DFT results

When an O atom (in C2H5O3Zn; bonded to 2 O) of the adsorbed product of the step O-ZnEt* + O3 → O-Zn(CH2CH2-OOOH)* (earlier: ZnEt2 binds at O-H and loses Et as C2H6) on hydroxylated w-ZnO(0001) with a bridging OH coverage of 5.6 nm⁻² (adsorbate coverage of 0.92 per nm²) is calculated with HSE06 ΔSCF on r²SCAN+rVV10 geometries (remark: its lab check passed, but had no case like this; the slab has an unscreened polarization field; the slab's own field lowers the top's lines by roughly 0.2 eV against the substrate's; the product may have lower forms; less sure, as electrons probably drifted into a level that the hole pulls down), the EB(O 1s) (adsorbate-free surface E_vac = 0, calibrated to one experimental line) is 538.26 eV and the ΔBE(O 1s) vs. the substrate peak is 5.15 eV.

We ran HSE06-D3//r²SCAN+rVV10 on SiI4 on Si(100)-(2×1) bearing an OH–H pair on every dimer in the same-side (non-alternating) arrangement along the row (adsorbed without dissociation, 0.85/nm²) (remark: not checked against measurements) and found that its E_slab+ads − E_slab − E_ads,free is -0.89 eV.

When CH3CH2CH2CH2* → CH3CH2CH2CH* + H* on Ir(111) is calculated with r²SCAN+rVV10//rev-vdW-DF2 (remark: not checked against measurements), the energy change of the surface reaction, each species adsorbed on its own is -0.24 eV.

We ran r²SCAN on r²SCAN+rVV10 geometries on a surface Cu atom (bonded to H and 9 Cu, and to Si of the adsorbate; 0.1 Å above the adsorbate-free surface's top heavy atom) beside intact adsorbed SiH3 on bare Cu(111) slab (adsorbate coverage of 1.14 per nm²) and found that its net Bader charge of the copper atom in the ground state is 0.05 e and its atoms-in-molecules (AIM) charge on Cu with the core vacancy present and its charge counted is 0.57 e.

We ran RPBE + transition-state theory with r²SCAN vibrations on ZrAl (Cmcm) (0.2 at.% excess Zr) (remark: the same calculation in r2SCAN missed its lab check on diffusion in compounds; a lower path may exist) and found that its activation energy for net-transport (non-tracer) diffusion of whole formula units along the c axis at 300 °C is 2.33 eV, its log10[Df.u. (cm² s⁻¹)] for net mass transport, not tracer diffusion, at 100 °C, ∥ c is -34.7, its log10[Df.u. (cm² s⁻¹)] for net mass transport, not tracer diffusion, at 300 °C, ∥ c is -23.7 and its log10[Df.u. (cm² s⁻¹)] for net mass transport, not tracer diffusion, at 400 °C, ∥ c is -20.7.

We ran RPBE//r²SCAN+rVV10 on the reaction HF(g) → HF(surface, split or whole) on initially bare m-HfO2(-111) after adsorption of 5.3 HF/nm² (1.31 nm² surface cell) (remark: not checked against measurements; a rebuilt layer, which a real surface needn't reach) and found that its integral reaction energy at this coverage, averaged from zero coverage is -1.28 eV and its average reaction energy from 3.1 per nm² to this coverage is -1.13 eV.

When the reaction Hf(Cp)* → Hf* + (Cp)* on Hf/N-terminated HfN(100) is calculated with harmonic transition-state theory on rev-vdW-DF2 (remark: this method missed its lab check on barriers; the program warned about an electronic state; the saddle has no imaginary mode on a rigid slab; close to its periodic image, so may depend on the cell's size; a much lower path may exist), the log₁₀ of the forward rate constant kf (s⁻¹) at 200 °C is -4.1, the log₁₀ of the forward rate constant kf (s⁻¹) at 300 °C is -1.2, the log₁₀ of the forward rate constant kf (s⁻¹) at 400 °C is 0.9 and the log10 of the reverse rate coefficient in s⁻¹ per surface site at 300 °C, for unit coverages of the reacting species is 7.5.

We ran r²SCAN+rVV10 on r²SCAN geometries on Ni interstitial in a-Al2O3 (charge: 0, configurational average over supercells) (remark: not checked against measurements; a learned potential made the glass) and found that its migration barrier over 10 Å from the lowest-energy site is 2.08 eV.

We ran DD-PBE0 on HSE06 geometries on a vacancy of La next to a vacancy of O in hexagonal La2O3 (P-3m1) (charge -2, spin 1/2, on the O site with 4 La at a mean 2.39 Å, about Cs symmetry, nucleus: La with 7 O at 2.35 to 2.71 Å, 3.95 Å from the atom with the most spin, mean of 2 alike) (remark: the isotropic part lacks core polarization) and found that its ¹³⁹La isotropic hyperfine coupling constant is 12.6 MHz and its anisotropic ¹³⁹La hyperfine coupling constant b (A∥ = a + 2b) is 0.34 MHz.

When the aqueous cleavage of the Si-N bond of Si(NH2)3-NHSi(CH3)3 (a cluster model of SiCN) by H3PO4 (3 further explicit waters, etchant at 1 mol/L, associative path) is calculated with ωB97M-V/C-PCM//B3LYP-D4 (remark: this method missed its lab check; the change with temperature is unreliable; probably overstates the barrier, as another protonated group would leave first; ωB97M-V's Si-N barriers are far below those from measured etch rates), the log10 of the reaction rate per bond in 1/s from the Eyring equation at 80 °C with 1 M etchant is 6.5 and the log10 of the reaction rate per bond in 1/s from the Eyring equation at 160 °C with 1 M etchant is 6.6.

We ran r²SCAN on a Ga atom (bonded to 4 O; 3.33 Å from the defect) at interstitial H (charge +1; as a hydroxyl; nearest metals Ga at 2.3 Å, Zn at 2.4 Å, Zn at 2.7 Å, Zn at 2.7 Å and Ga at 3.2 Å) in amorphous In-Ga-Zn oxide (In:Ga:Zn = 1:3:2) (remark: such values missed their lab check; a learned potential made the glass; the sign means little, as η is near 1) and found that its ⁷¹Ga quadrupole coupling C_Q (eQV_zz/h) is -16.4 MHz and its electric-field-gradient (EFG) asymmetry η is 0.93.

When a surface Si vacancy on Si/Zr-terminated ZrSi(001) (CrB structure) (without surface reconstruction) is calculated with PBEsol + transition-state theory with r²SCAN vibrations (remark: the same calculation in r2SCAN missed its lab check on pure metals' adatoms; may depend on the cell's size; this ideal face wouldn't be stable in equilibrium), the log10 of the defect diffusivity perpendicular to [100] in cm²/s at 300 °C is -26.2, the log10(δD_s / cm³ s⁻¹) at 100 °C across [100], stoichiometric crystal is -70.9, the log10(δD_s / cm³ s⁻¹) at 300 °C across [100], stoichiometric crystal is -48.8 and the log10(δD_s / cm³ s⁻¹) at 400 °C across [100], stoichiometric crystal is -42.7.

We ran PW6B95-D3(BJ)//ωB97X-D3(BJ) on the pre-reactive complex for gas-phase ligand exchange between Pt(CH2CHCH2)2 and Zn(C2H5)2 to form Pt(CH2CHCH2)(C2H5) and Zn(CH2CHCH2)(C2H5) (spin multiplicity 1) (remark: not checked against measurements) and found that its enthalpy change from the free reactants at 298 K is -35.3 kJ mol⁻¹.

When neutral aqueous hydrolysis of In(OH)2(H2O)–PH2 (a cluster mimicking InP) at the In–P bond (microsolvated by 4 additional waters, hydrolysis in pure water) is calculated with ωB97M-V/C-PCM//B3LYP-D4 (remark: this method missed its lab check; no saddle was found, so a constrained structure stands in for it; includes the metal's uptake of water; the metal may hold too few waters), the ΔG of TS2 vs. separated reactants (In–P cleavage, 25 °C) is 128.3 kJ mol⁻¹.

We ran ωB97M-V//ωB97X-D3(BJ) on gaseous ZnF (name: zinc monofluoride) (remark: not checked against measurements) and found that its vertical ionisation energy (VIE) is 9.48 eV, its adiabatic ionization potential is 9.38 eV, its vertical electron affinity is 1.84 eV, its EA_adiab is 1.97 eV and its vertical detachment energy (VDE) of the anion is 2.15 eV.

We ran r²SCAN on an O atom (bonded to 3 Ga; 2.60 Å from the defect) at an O vacancy holding one H (charge -1; as H on metal; the missing O was bonded to 2 Ga and 2 Zn; nearest metals Ga at 1.1 Å, Ga at 1.7 Å, Zn at 2.5 Å, Ga at 3.2 Å and Zn at 3.4 Å) in amorphous gallium zinc oxide with an atomic Ga:Zn ratio of 2:1 (remark: such values missed their lab check; a learned potential made the glass; metals trap two of the electrons, and in HSE06 such forms are almost never as stable as charge +1; includes a lasting rearrangement of the glass) and found that its ¹⁷O NMR quadrupolar coupling parameter C_Q is 5.38 MHz and its electric-field-gradient (EFG) asymmetry η is 0.43.